1. AsLaRu2Si (I4mm): vdW-DF3-opt1 density of states within about 0.4 eV of the Fermi energy 0.444 states/eV per atom
2. Pd2Pt2W (C2/m): DFT (r2SCAN) density of states within about 0.4 eV of the Fermi energy 0.683 states/eV per atom
3. Co2Hf4NiPd (Pmm2), 1/1 superlattice: OFR2 density of states within about 0.4 eV of the Fermi energy 0.730 states/eV per atom
4. ordered TiSe0.5S0.5 (P-3m1), 2/2 superlattice: N12 density of states within about 0.4 eV of the Fermi energy 0.571 states/eV per atom
5. As2BiIn (R3m): hybrid DFT (HSE06) density of states within about 0.4 eV of the Fermi energy 0.373 states/eV per atom
6. AgAu3Cu3In (P-6m2), 3/3 superlattice: TM (remark: doubtful: the k-mesh, or the interpolation on it, may be too coarse) density of states within about 0.4 eV of the Fermi energy 0.278 states/eV per atom
7. NbSe2 (niobium diselenide) (R-3m): mBEEF density of states within about 0.4 eV of the Fermi energy 0.522 states/eV per atom
8. TaCo2 (Fd-3m): TM density of states within about 0.4 eV of the Fermi energy 1.351 states/eV per atom, near-EF spin polarization -15.78 %, maximum local spin moment 0.364 Bohr magnetons